With DFT-PBEsol, we obtain for Cs2LiGaH5F (Cm) (remark: doubtful: the cell and its end members may not have kept one structure) an energy of mixing from Cs2LiGaF6 and Cs2LiGaH6 in the P-3m1 structure of -21.19 meV/atom.